Calculated properties

formula & system & method & result \\
\hline
hydroxylated m-HfO2 (-111) with 2.3/nm² terminal OH and 2.3/nm² bridging OH, subsequently modified by replacing OH with F (3.1/nm²) & recoil ejection of F from the surface, 7.957 eV F recoil perpendicular to and away from the surface, site 0.81 Å below the outermost atom, 2 F–Hf surface bonds, cell area 1.31 nm², 0 K, one run & r²SCAN molecular dynamics & F restoring force (t = 6.11 fs) 2.55 eV/Å; F restoring force (t = 12.77 fs) 2.45 eV/Å; F restoring force (t = 18.91 fs) 1.97 eV/Å; F restoring force (t = 27.07 fs) 1.38 eV/Å; F restoring force (t = 35.97 fs) 1.00 eV/Å; F restoring force (t = 44.97 fs) 0.68 eV/Å \\
aluminum (110) (clean starting surface, added fluorine coverage 4.4 nm⁻²) & recoil ejection of F from the surface, outermost F coordinated to 1 Al of the surface, one run after a 8.506 eV kick straight out along the normal, lateral cell area 0.90 nm², 0 K & r²SCAN molecular dynamics & F restoring force (t = 6.01 fs) 4.37 eV/Å; F restoring force (t = 13.02 fs) 3.76 eV/Å; F restoring force (t = 20.02 fs) 2.91 eV/Å; F restoring force (t = 30.24 fs) 1.46 eV/Å; F restoring force (t = 42.34 fs) 0.75 eV/Å; F restoring force (t = 55.81 fs) 0.16 eV/Å \\